- Ga4In2N2Sb3As in P1: vdW-DF3-opt2 (remark: doubtful: it includes the strain energy of another functional's geometry) ΔE_mix vs. Imm2 Ga2InNSb2 and Imm2 Ga2InNAs2 11.24 meV per atom